Simulation summary

| Formula | Symmetry | System | Method | Calculated E_gap [eV] |
|---|---|---|---|---|
| Ca1 F6 Ti1 | Fm-3m | cell parameters taken from CaWF6 | r2SCAN | 5.2 |